Calculated properties

compound  space group  case  theory  result
Mo2ZrTi2N5  C2/m  -  r²SCAN  energy of formation -1.3 eV per atom
D023 Pd₃Tl  -  Tl_Pd× (site 3 of 3), 32-atom cell, Pd-rich growth conditions  PET-OMat-S (machine-learned potential)  defect formation energy 1.2 eV